HSE06+BSE run on calcium cyanamide (CaCN2) in R-3m finished: E_b (lowest direct exciton) = 0.769 eV, E_opt (first bright exciton) = 4.555 eV, refractive index n at 589 nm with electron-hole interaction = 1.936
OFR2 run on Sc2Cu3Ga in R-3m finished: DOS near E_F (about ±0.2 eV) = 0.625 states/eV per atom